First-principles data

With PBEsol, we obtain for a slab cut parallel to the (11-20) plane of Pd-Au compound PdAu (slab thickness ca. 8 Å, Miller indices {110} in the underlying cubic lattice, Ag substitution at the outermost Pd positions) an average nearest-neighbor distance of 2.778 angstrom, a thickness excluding van der Waals radii of 7.105 angstrom and a nearest-neighbor distance between a substituted site and the rest of the film of 2.776 angstrom.
With PBE, we obtain for the (010) surface of InGaPAs (Cm) (4.1 Å film) an average nearest-neighbor distance of 2.411 angstrom, an extent of the slab's atomic coordinates along the surface normal of 2.606 angstrom and a shortest interatomic distance of 2.312 angstrom.
Calculations on the (0001) surface of hcp Ni (P63/mmc) (18.4 Å film) with PBE yield an average nearest-neighbor distance of 2.476 angstrom, an extent of the slab's atomic coordinates along the surface normal of 16.29 angstrom and a shortest interatomic distance of 2.470 angstrom.
With PBE+D3(BJ), we obtain for a sheet of InAlSe2Te (Cm) (1 layer) an average nearest-neighbor distance of 2.621 angstrom, a thickness excluding van der Waals radii of 6.593 angstrom, an a of 3.874 angstrom and a unit cell dimension b of 6.820 angstrom.
With PBE, we obtain for the (11-20) surface of InGa2SbAs2 (P3m1) (8.6 Å film) an average nearest-neighbor distance of 2.538 angstrom, an extent of the slab's atomic coordinates along the surface normal of 7.258 angstrom and a shortest interatomic distance of 2.457 angstrom.
Calculations on ordered Ta0.25Nb0.75C(11-20) (R-3m, No. 166) (thickness t = 7.9 Å) with PBEsol yield an average nearest-neighbor distance of 2.140 angstrom, an extent of the slab's atomic coordinates along the surface normal of 6.291 angstrom and a shortest interatomic distance of 2.070 angstrom.
With PBEsol, we obtain for the (010) facet of rhodium iridium oxide RhIrO4 (Cmmm, No. 65) (thickness t = 9.5 Å) an average nearest-neighbor distance of 1.947 angstrom, an extent of the slab's atomic coordinates along the surface normal of 8.792 angstrom and a shortest interatomic distance of 1.925 angstrom.
With PBEsol, we obtain for tungsten digermanide(001) (I4/mmm, No. 139) (thickness t = 16.4 Å) an average nearest-neighbor distance of 2.674 angstrom, an extent of the slab's atomic coordinates along the surface normal of 15.06 angstrom and a shortest interatomic distance of 2.657 angstrom.
With PBE, we obtain for β-cobalt monoaluminide(110) (thickness t = 18.1 Å) an average nearest-neighbor distance of 2.445 angstrom, an extent of the slab's atomic coordinates along the surface normal of 16.34 angstrom and a shortest interatomic distance of 2.396 angstrom.
Calculations on wurtzite cadmium(II) telluride(10-10) (thickness t = 11.8 Å) with LDA yield an average nearest-neighbor distance of 2.740 angstrom, an extent of the slab's atomic coordinates along the surface normal of 9.694 angstrom and a shortest interatomic distance of 2.678 angstrom.
With r²SCAN, we obtain for the (110) surface of NbP (I41md) (7.0 Å film) an average nearest-neighbor distance of 2.458 angstrom, an extent of the slab's atomic coordinates along the surface normal of 6.033 angstrom and a shortest interatomic distance of 2.381 angstrom.
Calculations on ordered NiGe0.5Si0.5(100) (Pmn2_1, No. 31) (thickness t = 8.5 Å) with PBE yield an average nearest-neighbor distance of 2.296 angstrom, an extent of the slab's atomic coordinates along the surface normal of 6.896 angstrom and a shortest interatomic distance of 2.243 angstrom.
Calculations on triiron silicide(111) (Pm-3m, No. 221) (thickness t = 4.1 Å) with PBE yield an average nearest-neighbor distance of 2.479 angstrom, an extent of the slab's atomic coordinates along the surface normal of 2.296 angstrom and a shortest interatomic distance of 2.459 angstrom.
Calculations on the (110) facet of Mn-Fe compound MnFe (Pm-3m, No. 221) (thickness t = 11.6 Å) with LDA (remark: doubtful) yield an average nearest-neighbor distance of 2.335 angstrom, an extent of the slab's atomic coordinates along the surface normal of 10.04 angstrom and a shortest interatomic distance of 2.257 angstrom.
Calculations on alpha-diplatinum silicide(100) (thickness t = 5.9 Å) with PBEsol yield an average nearest-neighbor distance of 2.419 angstrom, an extent of the slab's atomic coordinates along the surface normal of 3.930 angstrom and a shortest interatomic distance of 2.409 angstrom.
Calculations on the (010) surface of marcasite-type OsP2 (Pnnm) (14.7 Å film) with r²SCAN yield an average nearest-neighbor distance of 2.256 angstrom, an extent of the slab's atomic coordinates along the surface normal of 13.40 angstrom and a shortest interatomic distance of 2.211 angstrom.